First-principles data

Formula & Symmetry & System & Method & Remark & Result \\
\hline
Hf$_4$TiW & Amm2, no. 38 & - & r2SCAN meta-GGA & - & density of states within about 0.2 eV of the Fermi level 1.089 states/eV per atom \\
WSnS$_2$Se$_2$ & P$\bar{3}$m1, no. 164 & - & r2SCAN+rVV10 & - & density of states within about 0.2 eV of the Fermi level 0.233 states/eV per atom \\
Mo4AlRuN2 & P-6m2 & - & GGA-PBEsol & - & density of states within about 0.2 eV of the Fermi level 0.629 states/eV per atom \\
Sc$_3$Co$_4$Hg & R$\bar{3}$m, no. 166 & - & MS1 & - & density of states within about 0.2 eV of the Fermi level 0.528 states/eV per atom \\
GdPd$_2$Ga$_3$ & P6/mmm, no. 191 & cell parameters taken from GdPd$_2$Al$_3$ & HSE06 hybrid DFT & - & density of states within about 0.2 eV of the Fermi level 0.337 states/eV per atom; spin polarisation near the Fermi level -4.50 %; largest spin moment on one atom 7.133 μB \\
ZrRuCo$_4$ & F$\bar{4}$3m, no. 216 & - & DFT-LDA & - & density of states within about 0.2 eV of the Fermi level 1.265 states/eV per atom; spin polarisation near the Fermi level -43.61 %; largest spin moment on one atom 1.386 μB \\
RuPt$_6$Ni & P4/mmm, no. 123 & cell parameters taken from RuIr$_6$Ni & SOGGA & - & density of states within about 0.2 eV of the Fermi level 1.470 states/eV per atom; spin polarisation near the Fermi level -6.09 % \\
Sb$_2$Te$_3$ & R$\bar{3}$m, no. 166 & cell parameters taken from Pt$_2$Te$_3$ & rev-vdW-DF2 & doubtful & density of states within about 0.2 eV of the Fermi level 0.401 states/eV per atom \\
FeTi$_2$Si$_2$ & C2/m, no. 12 & - & AM05 & - & density of states within about 0.2 eV of the Fermi level 0.566 states/eV per atom \\
Y3Co & Cmcm & at 6 GPa & SG4 & - & density of states within about 0.2 eV of the Fermi level 1.212 states/eV per atom \\
In3AlNAs3 & R3m & - & SOGGA & - & density of states within about 0.2 eV of the Fermi level 0.100 states/eV per atom \\
MoN & P6$_3$/mmc, no. 194 & biaxially strained by -1.5% in the (11$\bar{2}$0) plane & HSE06 hybrid DFT & - & density of states within about 0.2 eV of the Fermi level 0.274 states/eV per atom; energy relative to the unstrained cell 11.91 meV/atom; mean in-plane stress, positive in tension -13.19 GPa \\
Au$_3$Ag$_4$ & I4/mmm, no. 139 & - & HSE12s & - & density of states within about 0.2 eV of the Fermi level 0.228 states/eV per atom \\
In3GaNAs3 & R3m & - & DFT-LDA & - & density of states within about 0.2 eV of the Fermi level 0.130 states/eV per atom \\
Ti$_2$FeAuCo$_2$Al$_2$ & P$\bar{4}$m2, no. 115 & - & MS-B86bl & not the ground state; doubtful & density of states within about 0.2 eV of the Fermi level 0.345 states/eV per atom; spin polarisation near the Fermi level 28.87 %; largest spin moment on one atom 1.444 μB \\
RuPtRhAl & F$\bar{4}$3m, no. 216 & cell parameters taken from RuPtNiAl & WC & doubtful: the average over energy may be far from the value at the Fermi level itself, and can even change the other way & density of states within about 0.2 eV of the Fermi level 1.343 states/eV per atom \\
TiNb$_3$Ga$_4$ & Pmm2, no. 25 & biaxially strained by +2% in the (001) plane & HSE06 hybrid DFT & - & density of states within about 0.2 eV of the Fermi level 0.337 states/eV per atom \\
Sc$_4$FePt & P4/mmm, no. 123 & - & PBEsol+SOC & - & density of states within about 0.2 eV of the Fermi level 0.965 states/eV per atom \\
hexagonal ZrO & - & - & HSE06 hybrid DFT & - & density of states within about 0.2 eV of the Fermi level 0.018 states/eV per atom \\
Sc$_5$FeTe$_4$ & I4/m, no. 87 & P = 0.5 GPa & PBEsol+SOC & - & density of states within about 0.2 eV of the Fermi level 0.731 states/eV per atom; largest spin moment on one atom 0.101 μB; largest orbital moment on one atom, in size 0.002 μB \\
LaYFe$_2$CSi$_2$ & Cm, no. 8 & - & GGA-PBEsol & - & density of states within about 0.2 eV of the Fermi level 0.474 states/eV per atom \\
fluorite-type PbO$_2$ & - & P = 1.5 GPa & GW (G0W0@PBEsol) & - & density of states within about 0.2 eV of the Fermi level 0.279 states/eV per atom; mean Fermi velocity 2.206 10⁵ m/s \\
Nb3Mo3PbGe & R3 & +1% uniaxial strain along [0001] & r2SCAN meta-GGA & - & density of states within about 0.2 eV of the Fermi level 0.422 states/eV per atom; energy relative to the unstrained cell 1.119 meV/atom; uniaxial stress, positive in tension 2.098 GPa \\
CsBe$_4$Sb$_3$ & P4/mmm, no. 123 & - & GGA-PBEsol & - & density of states within about 0.2 eV of the Fermi level 0.049 states/eV per atom; shear modulus (Hill average) 20.04 GPa; Young's modulus (Hill average) 50.95 GPa; elastic constant C11 86.71 GPa; elastic constant C12 13.99 GPa; elastic constant C13 21.32 GPa \\
Mn$_5$Fe$_2$Co$_3$ & P4/mmm, no. 123 & - & GGA-PBEsol & doubtful: the average over energy may be far from the value at the Fermi level itself, and can even change the other way & density of states within about 0.2 eV of the Fermi level 0.969 states/eV per atom \\
MnPd2PtNi4 & P4/mmm & - & r2SCAN meta-GGA & - & density of states within about 0.2 eV of the Fermi level 0.980 states/eV per atom; spin polarisation near the Fermi level -67.25 %; largest spin moment on one atom 3.967 μB; orbital moment of the most magnetic element 0.008 μB \\
Ga$_2$AlN$_2$P & P3m1, no. 156 & P = 15 GPa & HSE06 hybrid DFT & - & density of states within about 0.2 eV of the Fermi level 0.058 states/eV per atom \\
Nb2WCo4Cu & Pmmm & - & r2SCAN meta-GGA & - & density of states within about 0.2 eV of the Fermi level 0.793 states/eV per atom \\
MgPd$_5$Ga$_2$ & I4/mmm, no. 139 & cell parameters taken from MgPd$_5$Cd$_2$ & r2SCAN+rVV10 & - & density of states within about 0.2 eV of the Fermi level 0.367 states/eV per atom \\
Ba$_2$SrAlO & P4/mmm, no. 123 & - & MS-PBEl & - & density of states within about 0.2 eV of the Fermi level 0.645 states/eV per atom \\
Mo$_4$GaC$_2$P & P$\bar{6}$m2, no. 187 & - & SCAN & - & density of states within about 0.2 eV of the Fermi level 0.556 states/eV per atom \\
Co$_7$Ag & P$\bar{6}$m2, no. 187 & - & BEEF-vdW & - & density of states within about 0.2 eV of the Fermi level 0.774 states/eV per atom; spin polarisation near the Fermi level -63.99 %; largest spin moment on one atom 1.695 μB \\